{"compound": "Pt3CoSi4", "space_group": "P21/m", "system": "+3% biaxial strain in the (010) plane", "method": "TPSS", "theoretical band gap [eV]": 0.00}
{"compound": "ordered Ge0.75Si0.25", "space_group": "P-6m2", "system": "under uniaxial strain of -2% in the [0001] direction", "method": "HSE06", "remark": "doubtful: the step to a band edge, which was taken from another method's bands, may not hold here", "theoretical band gap [eV]": 0.65}
{"compound": "SiO2", "space_group": "P6222", "system": "+3% biaxial strain in the (0001) plane", "method": "PBE0@PBE", "theoretical band gap [eV]": 8.08, "experiment": "unstrained SiO2 (amorphous, fused silica): band gap 8.9 eV"}
{"compound": "In2AsN", "space_group": "P-4m2", "system": "-3% biaxial strain in the (001) plane, other dimensions held", "method": "PBE+D3(BJ)", "theoretical band gap [eV]": 0.00}
{"compound": "B2 RuSc", "space_group": "Pm-3m", "method": "AM05+SOC", "theoretical band gap [eV]": 0.00}
{"compound": "ScGaO3", "space_group": "R-3", "method": "PBE", "theoretical band gap [eV]": 4.21}
{"compound": "RhRu5", "space_group": "Pmm2", "system": "(001) in-plane biaxial strain of +2%", "method": "PBE", "theoretical band gap [eV]": 0.00}
{"compound": "γ-Ca2SiO4", "space_group": "Pnma", "system": "+1.2% biaxial strain in the (010) plane", "method": "PBEsol", "theoretical band gap [eV]": 4.16}